DFT-r2SCAN run on CrGeON (space group #26) (remark: has imaginary modes; without LO-TO splitting) finished: highest optical phonon frequency at Γ = 779 cm^-1